Simulation summary

1. HfPd2Cu (P4/mmm): DFT-PBEsol enthalpy of formation -0.52 eV/atom
2. Mg2Pt4AlGa3 (Fmm2): DFT-PBEsol enthalpy of formation -0.72 eV/atom
3. Rb2Sn2AsBi (P3m1): DFT-r2SCAN enthalpy of formation -0.39 eV/atom
4. Sc2InSe (P63/mmc): r2SCAN+rVV10 enthalpy of formation -1.16 eV/atom
5. Rb2CuBrCl2I (Amm2): DFT-r2SCAN (remark: not the ground state) enthalpy of formation -1.46 eV/atom
6. GeHfS2Te2 (P-3m1): DFT-r2SCAN (remark: doubtful: it includes the strain energy of another functional's geometry) enthalpy of formation -0.52 eV/atom
7. Au3Al5 (Pmmm): DFT-HSE06 (remark: doubtful: it includes the strain energy of another functional's geometry) enthalpy of formation -0.17 eV/atom
8. ScYAl2O6 (P-3m1): LAK enthalpy of formation -3.57 eV/atom
9. C5H10N10O2 (P-1): rVV10 enthalpy of formation 0.05 eV/atom
10. Tl2Pd3Se4 (Fmmm): DFT-HSE06 (remark: doubtful: it includes the strain energy of another functional's geometry) enthalpy of formation -0.50 eV/atom
11. Sn5HgSe6 (C2/m): DFT-PBEsol enthalpy of formation -0.38 eV/atom
12. PbMnZnF6 (P312): DFT-PBEsol enthalpy of formation -2.25 eV/atom
13. Hg2ZnTe3 (P-3m1): PET-OMAD-S (machine-learned potential) enthalpy of formation -0.09 eV/atom
14. PTlF6 (R-3): DFT-PBEsol enthalpy of formation -2.51 eV/atom
15. Ta5Al (C2/m): DFT-HSE06 enthalpy of formation -0.11 eV/atom
16. CaSr3Pd (I4mm): DFT-r2SCAN enthalpy of formation -0.29 eV/atom